Calculated properties

- CF<sub>4</sub> adsorbed on bare bixbyite-structured In<sub>2</sub>O<sub>3</sub>(111), coverage 0.56 per nm², intact: r2SCAN+rVV10 shortest nonbonded distance from F of the adsorbed species to In of the substrate surface 2.87 Å, largest-magnitude change in C-F bond length on adsorption (signed) -0.015 Å